DFT results

compound & symmetry & case & method & remark & result \\
\hline
4H-SiC & P6$_3$mc & Cl$_{C}$ defect, h configuration on the C sublattice, M(q = +2) = 1 μ_B, M(q = +1) = 0 μ_B & DD-r2SCAN & the spin is unsure & mass-weighted atomic displacement between the relaxed +2 and +1 charge states 0.93 amu^½ Å; maximum ionic displacement between the +2 and +1 charge states 0.11 angstrom \\
beta-Si3N4 & P63/m & interstitial Ag, net spin 1 μB at charge 0 and 0 μB at charge -1 & HSE06 hybrid DFT & - & mass-weighted atomic displacement between the relaxed 0 and -1 charge states 1.96 amu^½ Å; maximum ionic displacement between the 0 and -1 charge states 0.24 angstrom \\
diamond cubic Si & Fd$\bar{3}$m & (Sn$_{Si}$ + V$_{Si}$) complex, total magnetic moment 2 μB for q = 0 and 1 μB for q = -1 & HSE06 hybrid DFT & it has rearranged away from the named sites; the spin is unsure & mass-weighted atomic displacement between the relaxed 0 and -1 charge states 0.81 amu^½ Å; maximum ionic displacement between the 0 and -1 charge states 0.05 angstrom \\
InGaZnO$_4$ & P2/m & Re$_{Ga}$ defect, ordered cations, spin moment of 2 μB in the +2 charge state and 3 μB in the +1 charge state & r2SCAN meta-GGA & one charge would lose its carrier to a band & mass-weighted atomic displacement between the relaxed +2 and +1 charge states 3.94 amu^½ Å; maximum ionic displacement between the +2 and +1 charge states 0.21 angstrom \\